LiMn₂Pd₃ (P2/m, #10); r²SCAN; largest atomic magnetic moment 4.12 Bohr magnetons; Js 0.00 T; absolute spin polarisation at the Fermi level 0.00 %; min(E_non-FM) − EFM -84 meV per magnetic atom
Al₃O₆Sc (Cc, #9); r²SCAN; cell volume per atom 10.0 Å3/atom